Calculations on RbKLiP (P63mc, no. 186) with r2SCAN (remark: doubtful: it relaxed to a cell whose proportions differ from the given one's by over 8%) yield an energy of formation of -0.42 eV/atom.

Calculations on KCuSe (P63/mmc, no. 194) with PBEsol yield an energy of formation of -0.67 eV/atom.

With r2SCAN+D3(BJ), we obtain for CrV2S6 (C2/m, no. 12) an energy of formation of -0.91 eV/atom.

With rMS-RPBEl, we obtain for TiAu4 (I4/m, no. 87) (remark: doubtful: it includes the strain energy of another functional's geometry) an energy of formation of -0.37 eV/atom.

Calculations on Bi4As2Se3 (P-3m1, no. 164) with r2SCAN+D4 (remark: doubtful: it includes the strain energy of another functional's geometry) yield an energy of formation of -0.24 eV/atom.

With MACE-MPA-0 (machine-learned potential), we obtain for MnPdP (P4/nmm, no. 129) an energy of formation of -0.29 eV/atom.

With PBEsol, we obtain for ScFe2AlO6 (P4/mmm, no. 123) an energy of formation of -1.52 eV/atom.

With SevenNet-l3i5+D3(BJ) (machine-learned potential), we obtain for ThOI2 (R3m, no. 160) an energy of formation of -2.50 eV/atom. In experiments on ThOI2 (phase not stated), the formation enthalpy is -237.6 kcal/mol (298 K).

With PBEsol, we obtain for Nb6AlGa (Pm-3) an energy of formation of -0.20 eV/atom.

Calculations on Ta3Ag2 (I4/mmm, no. 139) with PBEsol yield an energy of formation of 0.12 eV/atom.

With BEEF-vdW, we obtain for ScRhCoSi2 (F222, no. 22) (remark: doubtful: it includes the strain energy of another functional's geometry) an energy of formation of -0.84 eV/atom.

With PET-OMAD-S (machine-learned potential), we obtain for Pt4Al5Ge (Cmmm) an energy of formation of -0.68 eV/atom.

With PBEsol, we obtain for BaPb4S5 (Immm, no. 71) an energy of formation of -0.87 eV/atom.

Calculations on LaAu2Zn2 (I4/mmm, no. 139) with MS2 yield an energy of formation of -0.55 eV/atom.

With PBEsol, we obtain for La3ZnO (Pm-3m, no. 221) an energy of formation of -1.27 eV/atom.

With r2SCAN+D3(BJ), we obtain for ordered K0.5Na0.5Zn0.5Cd0.5Sb0.5As0.5 (P3m1, no. 156) (remark: doubtful: it includes the strain energy of another functional's geometry) an energy of formation of -0.47 eV/atom.

With LDA, we obtain for ordered In0.875Al0.125As (Amm2, no. 38) (remark: doubtful: it includes the strain energy of another functional's geometry) an energy of formation of -0.23 eV/atom.

With PET-MAD-S 1.6 (machine-learned potential), we obtain for PbMg4S3Se2 (Imm2) an energy of formation of -1.34 eV/atom.

Calculations on LuCoF5 (C2/c) with r2SCAN yield an energy of formation of -3.44 eV/atom.

With r2SCAN, we obtain for ordered SnHf0.25Zr0.75S3 (Pm, no. 6) an energy of formation of -1.30 eV/atom.

With PET-OMat-S (machine-learned potential), we obtain for Ca2LaPt2PdCd3 (Amm2) an energy of formation of -0.76 eV/atom.

With MACE-MPA-0 (machine-learned potential), we obtain for Ca2Ir4InGe3 (P-4m2, no. 115) an energy of formation of -0.55 eV/atom.

Calculations on ordered CaGe2Se1.5S1.5 (P2/m, no. 10) with SevenNet-l3i5 (machine-learned potential) yield an energy of formation of -0.75 eV/atom.

Calculations on CaZnGe (P63/mmc, no. 194) with PET-OMAD-S (machine-learned potential) yield an energy of formation of -0.56 eV/atom.